PET-MAD-S 1.6 (machine-learned potential) predicts that the (100) surface of In3BiTe4 in I4/mmm (15.6 Å film) has a surface energy of 0.22 J/m2.
r²SCAN predicts that the tetragonal Cr1 Ta4 W1 (110) surface in P4/mmm (film 9.0 angstroms in thickness) has a surface energy of 2.76 J/m2.